Simulation summary

When the (0001) surface of Cu3In2 (P-3m1) (16.1 Å film) is calculated with DFT (LDA), the work function is 4.4 eV.
When Ga3IrMg3Ge2 (P-62m, no. 189) is calculated with rMGGAC, the density of states within about 0.2 eV of the Fermi energy is 0.369 states/eV per atom.
We ran MS1 on the (100) surface of Hf2WTiO8 (Imm2) (10.0 Å film) and found that its density of states within about 0.2 eV of the Fermi energy is 0.226 states/eV per atom, its spin polarisation in the vicinity of the Fermi level is 99.76 % and its maximum spin magnetic moment on a single atom is 1.401 Bohr magnetons.
When a neutral Cu vacancy (VCu) in SnCu2Au2 (P4/mbm, no. 127) (30-atom simulation cell, with respect to the elemental phases) is calculated with DFT (PBEsol) (remark: doubtful), the energy of formation is 0.2 eV.
We ran BEEF-vdW on a neutral C interstitial defect (C_{i}) in Ga2In4PdLa (P4/mmm, no. 123) (32-atom simulation cell, with respect to the elemental phases) (remark: doubtful: it includes the strain energy of another functional's geometry) and found that its energy of formation is 2.8 eV.
We ran HISS on the (101) surface of IrAuSn4 (P4/mmm) (15.0 Å film) and found that its density of states within about 0.2 eV of the Fermi energy is 0.316 states/eV per atom.
When a Pd atom occupying a Zr lattice site (PdZr) in Ruddlesden-Popper ZrBa2O4 (1 out of 5) is calculated with DFT (r2SCAN), the ΔE_sub is 9.3 eV.
When the (001) face of ReTl2Cl2Br4 (C2/m, no. 12) (thickness t = 17.7 Å) is calculated with HLE16 (remark: not the ground state), the CBM depth below vacuum is 5.9 eV.